compound & functional & remark & energy required to break the bond at T = 0 K [eV] \\
\hline
gas-phase dissociation Ti(OMe)4(NHMe2) → Ti(OMe)3(NHMe2) + OCH3 & ωB97M-V//ωB97X-D3(BJ) & not checked against measurements & 3.69 \\